{"formula": "clean Ru(0001) vs. methylated amorphous SiO2 as a proxy for SiOCH, with Si-CH3 and OH densities of 2.8 and 1.4 nm⁻²", "case": "initial uptake of dicarbonyl(cyclopentadienyl)(ethyl)ruthenium after the inhibitor (dimethylamino)trimethylsilane (100 Pa; a full layer wherever it stays), precursor gas at 10 Pa", "xc": "transition-state theory on rev-vdW-DF2//r²SCAN+rVV10 (no better than guessing on published processes)", "remark": "this method missed its lab check on sticking probabilities; first steps on ideal surfaces, not a film's selectivity; one patch of a glass that a learned potential made; the slab may have a lower form; this approach missed its lab check on selectivity; uptake on Ru(0001) is rough", "log10 of the uptake selectivity for Ru(0001) over SiOCH (ratio of rates) at 150 °C": 10.7, "log10 of the uptake selectivity for Ru(0001) over SiOCH (ratio of rates) at 250 °C": 8.2, "log10 of the uptake selectivity for Ru(0001) over SiOCH (ratio of rates) at 350 °C": 6.8}